DFT results

At the DFT (r2SCAN) level, Zr2MoB2 (P4/mbm, #127) shows a mean Bader charge (Zr) of 1.52 e, a mean Bader charge (Mo) of -0.33 e and a mean Bader charge (B) of -1.36 e. According to DFT (r2SCAN), Na4Tl3AgO8 (C2/m, #12) has a mean Bader basin volume (Na) of 8.2 Å³, a mean Bader basin volume (Tl) of 16.0 Å³, a mean Bader basin volume (Ag) of 14.3 Å³ and a mean Bader basin volume (O) of 14.8 Å³. At the r2SCAN shifted to the HSE06 gap level, CdHCl (P21/c, #14) shows a calculated onset above band gap of 0.21 eV, an onset of direct absorption at 10 per μm of 3.85 eV, a direct absorption at 589 nm of 0.00 per μm and an efficiency of an ideal solar cell 0.5 μm thick by direct absorption of 8.0 %. According to DFT (r2SCAN), Mg3Rh3Ga2 (Immm, #71) has an electrons per atom (filled shells, Rh 4d) of 8.7, a band centre from the Fermi level (filled shells, Rh 4d) of -2.33 eV, an electrons per atom (filled shells, Ga 4s) of 1.1, a band centre from the Fermi level (filled shells, Ga 4s) of -7.17 eV, an electrons per atom (filled shells, Ga 4p) of 2.4 and a band centre from the Fermi level (filled shells, Ga 4p) of -4.08 eV. At the hybrid DFT (HSE06) level, C8H8FNO2 (P21/c, #14) shows a calculated band gap of 4.95 eV. According to DFT (r2SCAN), BaCa2MgSi2O8 (P-3) has a mean electron effective mass of 0.44 m_e. At the r2SCAN shifted to the HSE06 gap level, Na2HfGe2O7 (P-1, #2) shows a refractive index at long wavelengths of 1.72, an electronic permittivity of 2.96, a refractive index at 589 nm of 1.74, a birefringence at long wavelengths of 0.044, a birefringence at 589 nm of 0.047 and a Abbe number of 48. According to r2SCAN+rVV10, AgAlTe2 (silver aluminum telluride) (Pmn21, #31) has a bulk over shear modulus of 2.98, a longitudinal sound speed of 3.49 km/s, a transverse sound speed of 1.68 km/s, a mean sound speed of 1.89 km/s, a Debye temperature of 180 K and a minimum lattice thermal conductivity of 0.39 W/(m K). According to DFT (r2SCAN), Ti2W2Mn (I4/mmm, #139) has a mean Bader charge (Ti) of 1.13 e, a mean Bader charge (W) of -0.69 e and a mean Bader charge (Mn) of -0.87 e. According to r2SCAN shifted to the HSE06 gap+SOC, RbNa2BiF6 (R3, #146) has a refractive index at 589 nm (across c) of 1.57 and a refractive index at 589 nm (along c) of 1.54. According to DFT (r2SCAN), ordered ZrAsSe0.5S0.5 (Imm2, #44) has a band centre from the Fermi level (filled shells, Se 4p) of -3.19 eV, an electrons per atom (filled shells, S 3p) of 4.6 and a band centre from the Fermi level (filled shells, S 3p) of -3.24 eV. At the DFT (r2SCAN) level, LaAu2Zn (Pnma, #62) shows a nearest neighbours (Au–Zn) of 2.65 Å and a nearest neighbours (La–Zn) of 3.14 Å.